TiSn(PO4)2 (P21/m), at 600 K; r2SCAN; lattice thermal conductivity (a) 1.7 W/(m K); lattice thermal conductivity (b) 2.1 W/(m K); lattice thermal conductivity (c) 1.3 W/(m K)
Ba3Ga3NbSi2O14 (P321), at 600 K; r2SCAN; lattice thermal conductivity 1.6 W/(m K); isotopically pure lattice thermal conductivity 1.6 W/(m K); lattice thermal conductivity in 100 nm grains 1.4 W/(m K); lattice thermal diffusivity 0.62 mm²/s; isochoric heat capacity 2.64 MJ/(m³ K); heat capacity weighted anharmonic linewidth percent of frequency 5.6
hcp Hf (P63/mmc), at 600 K; r2SCAN (remark: metallic, and in good metals electrons carry most of the heat; by r2SCAN, their part is 26 W/(m K) at 300 K; the lattice part leaves out scattering by electrons, so may be too high); lattice thermal conductivity (a) 8.0 W/(m K); lattice thermal conductivity (b) 8.0 W/(m K); lattice thermal conductivity (c) 8.1 W/(m K)
magnesium oxide (#72), at 600 K; r2SCAN; lattice thermal conductivity (a) 11 W/(m K); lattice thermal conductivity (b) 12 W/(m K); lattice thermal conductivity (c) 31 W/(m K)
MoCrGaO6 (#102), at 600 K; r²SCAN+U; lattice thermal conductivity (a) 4.6 W/(m K); lattice thermal conductivity (b) 4.6 W/(m K); lattice thermal conductivity (c) 4.1 W/(m K)
SnHfSe4 (#12), at 300 K; r²SCAN+rVV10; lattice thermal conductivity 2.9 W/(m K); isotopically pure lattice thermal conductivity 2.9 W/(m K); lattice thermal conductivity in 100 nm grains 1.8 W/(m K); lattice thermal diffusivity 1.9 mm²/s; isochoric heat capacity 1.51 MJ/(m³ K); heat capacity weighted anharmonic linewidth percent of frequency 4.2
YPS (#62), at 300 K; r2SCAN; lattice thermal conductivity (a) 7.1 W/(m K); lattice thermal conductivity (b) 8.8 W/(m K); lattice thermal conductivity (c) 3.6 W/(m K)
SnMnTe2 (#166), at 300 K; r²SCAN+rVV10 (remark: metallic, and in good metals electrons carry most of the heat; the lattice part leaves out scattering by electrons, so may be too high); lattice thermal conductivity 1.7 W/(m K); isotopically pure lattice thermal conductivity 1.7 W/(m K); lattice thermal conductivity in 100 nm grains 1.5 W/(m K); lattice thermal diffusivity 1.2 mm²/s; isochoric heat capacity 1.45 MJ/(m³ K); heat capacity weighted anharmonic linewidth percent of frequency 4.1
luzonite-type InGa3P4 (P-43m), at 600 K; r2SCAN; lattice thermal conductivity 24 W/(m K); isotopically pure lattice thermal conductivity 25 W/(m K); lattice thermal conductivity in 100 nm grains 8.7 W/(m K); lattice thermal diffusivity 13 mm²/s; isochoric heat capacity 1.86 MJ/(m³ K); heat capacity weighted anharmonic linewidth percent of frequency 1.1
PrBO3 (Pnma), at 600 K; r2SCAN; lattice thermal conductivity (a) 2.4 W/(m K); lattice thermal conductivity (b) 2.3 W/(m K); lattice thermal conductivity (c) 2.4 W/(m K)
CrAlGeO6 (#102), at 600 K; r²SCAN+U; lattice thermal conductivity 7.1 W/(m K); isotopically pure lattice thermal conductivity 7.2 W/(m K); lattice thermal conductivity in 100 nm grains 5.5 W/(m K); lattice thermal diffusivity 1.7 mm²/s; isochoric heat capacity 4.08 MJ/(m³ K); heat capacity weighted anharmonic linewidth percent of frequency 3.1
Mn3YBa4O12 (#166), at 300 K; r²SCAN+U; lattice thermal conductivity (a) 2.0 W/(m K); lattice thermal conductivity (b) 2.0 W/(m K); lattice thermal conductivity (c) 2.0 W/(m K)
IrGaS3 (#11), at 600 K; r²SCAN+rVV10; lattice thermal conductivity (a) 5.9 W/(m K); lattice thermal conductivity (b) 15 W/(m K); lattice thermal conductivity (c) 0.93 W/(m K)
ZrAlCuS4 (#74), at 300 K; r2SCAN; lattice thermal conductivity 2.9 W/(m K); isotopically pure lattice thermal conductivity 3.0 W/(m K); lattice thermal conductivity in 100 nm grains 1.9 W/(m K); lattice thermal diffusivity 1.5 mm²/s; isochoric heat capacity 1.95 MJ/(m³ K); heat capacity weighted anharmonic linewidth percent of frequency 4.7
Hf7Sr2O16 (#148), at 600 K; r2SCAN; lattice thermal conductivity (a) 3.0 W/(m K); lattice thermal conductivity (b) 3.0 W/(m K); lattice thermal conductivity (c) 3.5 W/(m K)
GaAlP2 (R3m), at 600 K; r2SCAN; lattice thermal conductivity (a) 26 W/(m K); lattice thermal conductivity (b) 26 W/(m K); lattice thermal conductivity (c) 20 W/(m K)